Simulation summary

crystal  system  theory  length of the new Ta-Ge bond in the product [Å]  length of the new N-Ge bond in the product [Å]
clean Ge(100)-p(2×2) with buckled dimers  reaction Ta(NMe2)5 → Ta(NMe2)4* + NMe2* (dissociative adsorption), 1.28 nm² cell  r2SCAN+rVV10  2.82  1.89